Simulation summary

1. InGaZnO$_4$ in a low-density amorphous state at 4.75 g/cm³, In atom (with a share of the trapped electrons; neighbours O at 2.10, 2.14, 2.33 and 2.48 Å; nearest metal Zn at 2.66 Å; 2.98 Å from the defect) at interstitial H (charge -1; as a hydroxyl; nearest metals Zn at 2.5 Å, In at 2.6 Å, Zn at 2.6 Å, In at 3.0 Å and Zn at 3.0 Å): r²SCAN ΔSCF (remark: not checked against measurements; a learned potential made the glass; it may ionize in a larger cell; metals trap two of the electrons, and in HSE06 such forms are almost never as stable as charge +1; without the cell's charged background, about 0.2 eV higher per unit of positive charge) In 3d BE shift vs. mean In BE of the defect-free film -0.91 eV